| compound | space group | system | functional | remark | surface energy [J/m²] |
|---|---|---|---|---|---|
| WCo5Pt6(010) surface | Cmmm | thickness t = 11.3 Å | EAM (force field) | - | 2.3 |
| SrIn2Bi(100) surface | Pmmn | thickness t = 9.7 Å | rev-vdW-DF2 | doubtful: it includes the strain energy of another functional's geometry | 0.5 |
| LaInAl(11-20) surface | P-6m2 | thickness t = 7.1 Å | AM05 | doubtful: it includes the strain energy of another functional's geometry | 1.1 |
| BaNi2Ga2(100) surface | I4/mmm | thickness t = 8.3 Å | r2SCAN meta-GGA | - | 0.9 |
| Heusler ErAg2In(110) surface | - | thickness t = 7.3 Å | PET-OMat-S (machine-learned potential) | - | 0.9 |
| Ag2HgSiSeTe3 | Cm | (010) surface, 8.8 Å film | DFT (PBEsol) | - | 0.3 |
| PtS2 | Fd-3m | (001) surface, 12.5 Å film | HISS+SOC | doubtful: it includes the strain energy of another functional's geometry | 1.0 |
| YAl3O6 | C2/c | (001) surface, 10.2 Å film | r²SCAN+D3(BJ)-ATM | - | 1.7 |
| CaNi4Sb2(100) surface | P42/mnm | thickness t = 7.5 Å | r2SCAN meta-GGA | - | 1.0 |
| GaGe2Bi(110) surface | I-42d | thickness t = 4.2 Å | r2SCAN meta-GGA | - | 0.7 |
| Y8Ag2Ga | C2/m | (110) surface, 9.8 Å film | MACE-MPA-0 (machine-learned potential) | - | 1.0 |
| LaYAsSb | R3m | (11-20) surface, 10.8 Å film | vdW-DF-cx | doubtful: it includes the strain energy of another functional's geometry | 1.3 |
| YHf4Ru5(110) surface | P4/mmm | thickness t = 9.1 Å | HISS | doubtful: it includes the strain energy of another functional's geometry | 2.7 |
| NbW(001) surface | P4/nmm | thickness t = 12.9 Å | DFT (PBEsol) | - | 3.2 |
| CdZn3Te4 | R3m | (11-20) surface, 6.5 Å film | PBEsol+D3 | doubtful: it includes the strain energy of another functional's geometry | 0.5 |
| Y5P4Sb(11-20) surface | R-3m | thickness t = 6.0 Å | DFT (PBEsol) | - | 1.6 |
| K2NiF6(110) surface | Fm-3m | thickness t = 11.4 Å | r2SCAN meta-GGA | - | 0.2 |
| Pd3Ag4(100) surface | Immm | thickness t = 5.6 Å | HSE06 hybrid DFT | doubtful: it includes the strain energy of another functional's geometry | 1.2 |
| Cd3Hg2S3Se2 | C2 | (100) surface, 9.4 Å film | DFT-LDA | doubtful: it includes the strain energy of another functional's geometry | 0.7 |
| MgZn2F6(10-10) surface | P-31m | thickness t = 8.8 Å | vdW-DF3-opt2 | doubtful: it includes the strain energy of another functional's geometry | 0.8 |
| LaPSe(010) surface | Pnma | thickness t = 11.6 Å | DFT-LDA | doubtful: it includes the strain energy of another functional's geometry | 1.1 |
| NaPdTl2F6(100) surface | I4/mmm | thickness t = 11.9 Å | DFT (PBEsol) | - | 0.3 |
| VIr8 | I4/mmm | (110) surface, 11.4 Å film | HSE06 hybrid DFT | doubtful: it includes the strain energy of another functional's geometry | 3.2 |
| SrAl2TiO6(001) surface | C2/c | thickness t = 8.3 Å | TM | doubtful: it includes the strain energy of another functional's geometry | 1.2 |